DFT results

RhPd2In6 [P-3m1], (11-20) surface, 8.9 Å film
functional: HSE06
remark: doubtful
DOS within ~0.2 eV of E_F: 0.417 states/eV per atom

trigonal F6LiSrZn [P312], (11-20) slab, 7.7-Å-thick slab
functional: LDA
DOS within ~0.2 eV of E_F: 0.883 states/eV per atom

Ti2Ni3Cu [P-3m1], (11-20) surface, 8.3 Å film
functional: PBEsol
DOS within ~0.2 eV of E_F: 0.923 states/eV per atom

BaAgSn [P4/nmm], (100) surface, 9.7 Å film
functional: PBEsol
DOS within ~0.2 eV of E_F: 0.742 states/eV per atom

CuScY, slab cut parallel to the (110) plane, thickness: approx. 12 Å, indexing: ordered cell, substitution: Pd for outermost Cu
functional: HSE06
DOS within ~0.2 eV of E_F: 0.634 states/eV per atom
DOS spin polarization near E_F: 19.47 %
largest local spin magnetic moment μ_spin: 0.140 Bohr magnetons

rhombohedral CoSi4Ti [R-3m], (11-20) slab, 7.2-Å-thick slab
functional: SCAN+rVV10
DOS within ~0.2 eV of E_F: 0.607 states/eV per atom

CeGaO3 [Pnma], (001) surface, 5.4 Å film
functional: PBEsol+SOC
DOS within ~0.2 eV of E_F: 1.569 states/eV per atom
largest local spin magnetic moment μ_spin: 0.835 Bohr magnetons
max. abs. orbital moment on a single atom: 0.989 Bohr magnetons

BaMnN3, slab cut parallel to the (100) plane, thickness: approx. 8 Å, indexing: ordered cell, substitution: Tc for outermost Mn
functional: PBEsol
DOS within ~0.2 eV of E_F: 0.436 states/eV per atom

L10 VIr [P4/mmm]
functional: r²SCAN+D3(BJ)-ATM
DOS within ~0.2 eV of E_F: 1.035 states/eV per atom
mean carrier speed at the Fermi energy: 4.553 10⁵ m/s

rhombohedral Mo3Ta4 [R3m], (11-20) slab, 6.8-Å-thick slab
functional: PBEsol
DOS within ~0.2 eV of E_F: 1.038 states/eV per atom

cubic AuMgSb [F-43m], (110) slab, 6.8-Å-thick slab
functional: v2-sregTM
DOS within ~0.2 eV of E_F: 0.296 states/eV per atom

BaCaCuO3 [C2/m], (100) surface, 18.6 Å film
functional: r2SCAN
DOS within ~0.2 eV of E_F: 0.113 states/eV per atom

orthorhombic Nb2Pd [Fmmm], (100) slab, 7.2-Å-thick slab
functional: PBEsol
DOS within ~0.2 eV of E_F: 1.063 states/eV per atom

hexagonal AgF [P63/mmc], (10-10) slab, 10.6-Å-thick slab
functional: r²SCAN+SOC
DOS within ~0.2 eV of E_F: 0.091 states/eV per atom

rhombohedral GeSb2Te4 [R-3m], (10-11) slab, 3.7-Å-thick slab
functional: PBEsol
DOS within ~0.2 eV of E_F: 0.577 states/eV per atom

hexagonal BiC2SnY4 [P-6m2], (11-20) slab, 7.2-Å-thick slab
functional: r2SCAN
DOS within ~0.2 eV of E_F: 0.304 states/eV per atom

hexagonal AlBaGa [P-6m2], (11-20) slab, 17.7-Å-thick slab
functional: SCAN+rVV10
DOS within ~0.2 eV of E_F: 0.648 states/eV per atom

Pd4Te [P-421c], (110) surface, 7.6 Å film
functional: HSE06
DOS within ~0.2 eV of E_F: 0.447 states/eV per atom

orthorhombic Hf2MoZn2 [Cmmm], (100) slab, 5.4-Å-thick slab
functional: PBEsol
DOS within ~0.2 eV of E_F: 1.014 states/eV per atom

tetragonal PtRh2Ru [I-4m2]
functional: r2SCAN
DOS within ~0.2 eV of E_F: 1.169 states/eV per atom
mean carrier speed at the Fermi energy: 4.613 10⁵ m/s

trigonal As2BaLaNi2 [P-3m1]
functional: LDA
DOS within ~0.2 eV of E_F: 0.482 states/eV per atom

monoclinic Hf2NiSi2 [C2/m]
functional: r2SCAN
DOS within ~0.2 eV of E_F: 0.509 states/eV per atom

tetragonal InTa3 [P4/mmm], (110) slab, 4.8-Å-thick slab
functional: BLYP
remark: doubtful
DOS within ~0.2 eV of E_F: 1.188 states/eV per atom

monoclinic S3Se5Sn2V2 [Cm], two-dimensional crystal, number of layers: 2
functional: rVV10
DOS within ~0.2 eV of E_F: 0.455 states/eV per atom
DOS spin polarization near E_F: -3.27 %
largest local spin magnetic moment μ_spin: 0.381 Bohr magnetons